DFT results

[optB88-vdW] TaAsBr (R3m), at 1 GPa (remark: doubtful: the average over energy may be far from the value at the Fermi level itself, and can even change the other way): mean density of states in a window of roughly ±0.2 eV centred on EF = 0.561 states/eV per atom
[PET-OMat-S (machine-learned potential)] InGa2P2Sb (Imm2): lowest optical-branch frequency at the BZ center (negative for an imaginary mode) = 52.94 cm^-1